First-principles data

orthorhombic Hf0.5Zr0.5O2 between TiN(111) electrodes, Hf atom (bonded to 5 O at 2.01 to 2.22 Å and 1 Ti at 3.46 Å; 2.8 Å into the orthorhombic Hf0.5Zr0.5O2 from the electrode's outer plane that the polarization points away from) in a stack by LAK ΔSCF on r²SCAN geometries (remark: atoms' shifts narrowly missed their lab check; one small model of the interface; the stack's own moments are left out; a final state screened by an electron from the metal, up to 1 eV under the poorly screened one; the oxide's binding energies are probably too high) → offset of the solid's Fermi-referenced Hf 4f binding energy from the vacuum-referenced Hf 4f ionization energy of gaseous HfF₄ -8.93 eV
wet-etch step in which NH₃ in water breaks the Si-O bond of the SiO₂ cluster model Si(OH)₂F-OSiH₃, 3 further explicit waters, etchant at 1 mol/L, associative path by PBE0-D3(BJ)/SMD//B3LYP-D4 (remark: this method missed its lab check) → ΔG(INT3, adduct) vs. separated reactants at 25 °C 84.5 kJ/mol, fourth transition-state free energy with respect to infinitely separated reactants (silicon–oxygen bond cleavage, 25 °C) 90.2 kJ/mol, Gibbs free energy of the product complex relative to the separated reactants at 25 °C 28.6 kJ/mol
bare Mo(110), tricarbonyl(1,3-cyclohexadiene)ruthenium adsorbed, 1.12 nm² cell, gas at 10 Pa by transition-state theory on optB88-vdW//r²SCAN+rVV10 (remark: not checked against measurements) → log10 of the equilibrium fractional coverage by the intact molecule at 250 °C, ignoring reactions 0.0
monoclinic gallium sesquioxide, V_O, threefold (two tetrahedral Ga neighbors) O site, charge +2, no free-carrier scattering, 1e20 defects/cm³ by HSE06 (partly with r²SCAN force constants) + T-matrix and Boltzmann transport (remark: the same calculation in r2SCAN missed its lab check on dopants that give free carriers; the defect's scattering is probably a little low; the longest shear waves are probably too slow; a lower structure may have been missed; this charge state may not be the stable one) → defect contribution to the mean phonon scattering rate at 1 THz 0.69 ns⁻¹